DFT results

compound  space group  theory  result
trigonal GaSiTe3  No. 162  HSE06+D3  calculated Eg (direct) 0.67 eV; density ρ 5.88 g cm⁻³; decomposition energy ΔEd (compound minus competing phases) 23 meV per atom
trigonal Ni2SrF6  No. 162  HSE  calculated Eg (direct) 6.34 eV